Computed values

## Cu on a Si site at the Σ5 (310)[001] symmetric tilt grain boundary of CaF2-type NiSi2, lowest-energy site, one solute atom per 0.92 nm²
r2SCAN results
minimum Cu-Si distance from the solute: 2.43 Å
minimum Cu-Ni distance from the solute: 2.45 Å
q_Bader of the Cu solute: 0.05 e
Voronoi polyhedral volume of the Cu solute atom: 14.6 Å^3